Computed values

* interstitial carbon near the interface between amorphous Al2O3 and the underlying amorphous InGaZn4O7, 1.8 Å deep in a-InGaZn4O7 from interface 1, 3 O bonded in charge state +4, 1 O + 2 Zn bonded in charge state 0: HISS (remark: one site in one model; a metastable level in HSE06; the glass itself may hold the carrier; not converged with the cell's size; its depth differs with its charge; the same calculation in HSE06 missed its lab check) +3/+2 trap level above the valence band edge of amorphous InGaZn4O7 2.43 eV